First-principles data

Formula & Method & Remark & Conduction-band effective mass [m_e] \\
\hline
monoclinic Gd$_{2}$O$_{3}$ & DFT (PBEsol) & doubtful & 3.65 \\